| formula | space group | theory | result |
|---|---|---|---|
| Na₆O₅AsCl | F4̄3m | r2SCAN | hull distance 19 meV per atom; cohesive energy per atom 3.67 eV atom⁻¹; volumetric mass density 2.54 g/cm3 |
| Th₆As₂P₃S | C2/m | r2SCAN+rVV10 | ε″ (interband, 0.5 eV) 70; ε″ (interband, 0.75 eV) 29; ε″ (interband, 1 eV) 12; ε″ (interband, 1.25 eV) 6.2; ε″ (interband, 1.5 eV) 4.4; ε″ (interband, 2 eV) 3.5 |